Computed values

monoclinic Sn6AsTe3S2 in No. 12
functional: DFT (PBEsol)
V/N: 27 A^3/atom

tetragonal ordered Cd0.75Zn0.25Te in No. 121
functional: hybrid DFT (HSE06)
calculated energy band gap: 1.8 eV

orthorhombic CoNi2RuCu3 in No. 44
functional: DFT (r2SCAN)
net magnetic moment μ: 0.5 μB/atom

Rb2PtBr2I4 in I4/mmm, Se substituting for Br, 1 in 8
functional: SevenNet-0 (machine-learned potential)
substitutional energy: 1.2 eV